First-principles data

Formula  Symmetry  Case  Functional  Remark  Result
reaction IrCp(CO)2* → Ir(CO)2* + (Cp)* on Ir(211) precovered with 7.7 NH per nm²  -  periodic surface cell of 1.82 square nanometres  rev-vdW-DF2  this method missed its lab check on clean surfaces' barriers; the barrier may be too high, as the path starts above the reactants' lowest state; the clean surface's value is doubtful  change in transition-state energy from the clean surface, with both energies relative to the gas 2.65 eV
amorphous InGaZnO_x (In/Ga/Zn molar ratio 1/2/1)  -  O atom (bonded to 3 In and 1 Ga; 3.71 Å from the defect) at an O vacancy with one H 3.9 Å away (charge -1; as H on metal; the missing O was bonded to 1 In and 2 Ga; the metals nearest to the vacant site are In at 1.4 Å, Ga at 1.7 Å, Zn at 2.2 Å, Ga at 2.8 Å and Zn at 3.6 Å)  DFT-r2SCAN  such values missed their lab check; a learned potential made the glass; metals trap two of the electrons, and in HSE06 such forms are almost never as stable as charge +1; the sign means little, as η is near 1  ¹⁷O QCC (C_Q) 2.24 MHz; EFG asymmetry parameter η 0.96
lone zirconium atom on a free-standing one-layer 1T-PtSe2 membrane with two Se vacancies, one in each face and as near each other as possible  -  -  r²SCAN+rVV10  not checked against measurements; may not be converged; assumes that the spin changes freely; leaving the opening costs more; at its deepest site the atom has taken the place of one Pt, which it pushed off; a lower state that displaces an atom of the sheet isn't counted  out-of-plane migration barrier through the layer, starting at the deepest site 1.12 eV
gaseous Ru(CH3O)2F3  -  -  ωB97X-D3(BJ)  a ground state's spin is unsure  permanent electric dipole moment (μ) 3.47 D
rutile cell of 16 TiO2 formula units with substitution of 1 La for Ti and 1 Cl for O  -  lowest-energy configuration in the search, zero-stress geometry, symmetry Cm, a ≤ b along the parent rutile axes  r²SCAN+rVV10  not checked against measurements; the rutile cell can't hold a distortion that may lower it; its symmetry isn't settled  a-axis length 4.714 angstrom; length of lattice vector b 4.714 angstrom; c 3.019 angstrom; volume per formula unit 33.46 Å³; largest departure of a unit-cell angle from 90° 4.0 degrees
zincblende GaSb  F-43m, no. 216  V_{Sb} defect, spin state with total moment 0 μB for defect charge +1 and 1 μB for defect charge 0  DD-r²SCAN  one charge is never the lowest (negative U); the carrier changes its orbital on the way; one vibration describes it poorly; from an extrapolated curve; such barriers missed their lab check, and real ones can be far lower  classical barrier to electron trapping by the defect in charge state +1, from configuration-coordinate curves 0.01 eV
Ti at the coherent interface of Ir(111) with Ru(0001)  -  one solute atom per 0.77 nm², matched at 1:1 surface cells, rotated by 0°, Ru strained by 0.5% and 0.5%  DFT-r2SCAN  this method missed its lab check; an idealized interface, with no sites tried inside the Ru; the conductor would break within itself first  solute-induced change in the work of separation per solute atom in the Rice-Wang model, solute on the Ir side after fracture (negative = embrittling) -0.63 eV; change in ideal work of separation per area, solute remaining on the Ir surface -0.13 J m⁻²
fluorinated (-111) surface of monoclinic HfO2 with 18.3 F atoms per nm²  -  reaction Hf* + F* + H2(g) → HfH* + HF(g) at a top Hf atom (originally bonded to 6 F; already out on the surface, 6.3 Å from its lattice site), reconstructed surface, 1.31 nm² cell  HSE06-D3(BJ)//r²SCAN+rVV10  not checked against measurements; the surface has many rebuilt forms, and lower ones may exist; the surface is metastable, as it has a lower form  energy of reaction for ligand uptake 2.09 eV
W(CO)6/AlN(10-10), clean surface  -  coverage 1.08 per nm², reacted: split into WC6O5 (on Al and N) and O (on Al), 1 C-O bond opened  rev-vdW-DF2//r²SCAN+rVV10  not checked against measurements; other products may be lower  reactive adsorption energy from the gas (negative if exothermic) -5.63 eV
TaC  Fm-3m, no. 225  vacancy-mediated migration of Hf, Ta-site substitutional–vacancy pair, vacancy also on the Ta site  DFT-r2SCAN  this method missed its lab check  extrinsic diffusion activation energy (fixed vacancy concentration) 5.57 eV
low-density amorphous structure of InGaZnO4 at 4.75 grams per cubic centimetre  -  In atom (neighbours O at 2.06, 2.16 and 2.18 Å; H at 1.97 Å; nearest metal Zn at 2.80 Å; 1.59 Å from the defect) with the most spin in its sphere at an O vacancy holding one H (charge 0; as H on metal; the missing O was bonded to 2 In and 1 Zn; nearest metals In at 1.6 Å, Zn at 2.4 Å, In at 2.4 Å, Ga at 3.0 Å and In at 3.7 Å)  HSE06 on r²SCAN geometries  a learned potential made the glass; it may ionize in a larger cell; this form is never the stable one in HSE06  site-projected s spin magnetisation (PAW sphere) 0.105 electrons; atomic p spin population (PAW sphere) 0.063 electrons; spin-up minus spin-down d occupation in the atom's PAW sphere 0.012 electrons
clean Ru(0001) surface  -  band of the symmetric Ru-Ti stretch of Ti bonded to two Cl and four Ru (mixed with the symmetric Ti-Cl stretch of Cl bonded to Ru and Ti; one mode per cell) at the reacting site before the step TiCl2* → TiCl* + Cl* (earlier: TiCl4 dissociates at its bond to Cl, then the fragment gives Cl to the face), slab model with a cell area of 1.0 nm²  DFT-PBEsol  such values missed their lab check in r2SCAN+rVV10  harmonic frequency 314 cm^-1
amorphous In-Ga oxide (In:Ga = 1:5)  -  O atom (bonded to 3 Ga; 2.68 Å from the defect) at interstitial H (charge -1; as H on metal; nearest metals Ga at 1.5 Å, In at 2.2 Å, Ga at 2.7 Å, Ga at 3.1 Å and Ga at 3.2 Å)  HSE06 on r²SCAN geometries  such values missed their lab check; a learned potential made the glass; usually not the lowest form at this charge  ¹⁷O QCC (C_Q) 5.35 MHz
a shorted capacitor of polar (Pca21) Hf0.5Zr0.5O2 (001) between Ti-ended TiN(111) electrodes  -  8 cation planes thick, ordered alloy, rock-salt TiN strained to fit the film, abrupt single-domain model, polarization counted from cubic fluorite, with Nb in place of the metal of the electrode's first plane at its top interface, polarized toward the top interface, planes counted from the interface that the polarization points away from  r²SCAN+rVV10  not checked against measurements  DOS(EF) of cation plane 7 0.0053 per eV per cation; DOS(EF) of cation plane 8 0.11 per eV per cation
adsorbed Ta monomer on clean NiSi(010) (Miller indices referred to the Pnma cell with shortest edge b)  -  -  r²SCAN+rVV10  the adatom is only metastable, as it can enter the surface; a lower site may have been missed; the adatom is metastable, as it's lower once it enters or rearranges the surface; the thin slab distorts; the surface is metastable, as it has a lower form  nearest-neighbor Si distance at the lowest-energy site 2.50 angstrom; vertical distance above the outermost atom of the clean surface, at the minimum-energy site 0.71 angstrom; net Bader charge at the lowest-energy adsorption site 0.99 e; adatom local spin magnetic moment, magnitude, by Hirshfeld analysis at the energetically most favorable site 0.00 μB
AlSb  F-43m, no. 216  primary Al recoil, 4 Sb nearest neighbours, 144-atom supercell at 0 K, initial velocity ~3° from [111] and 3° from the vector to one of those neighbours, aimed to miss the Sb atom 2.7 Å ahead by 0.1 Å  r²SCAN molecular dynamics  -  maximum PKA displacement at a recoil energy of 6.91 eV 2.62 angstrom; maximum PKA displacement at a recoil energy of 8.29 eV 3.02 angstrom; maximum PKA displacement at a recoil energy of 9.95 eV 3.45 angstrom; maximum PKA displacement at a recoil energy of 11.9 eV 4.09 angstrom; maximum PKA displacement at a recoil energy of 13.1 eV 5.59 angstrom; maximum PKA displacement at a recoil energy of 14.3 eV 5.71 angstrom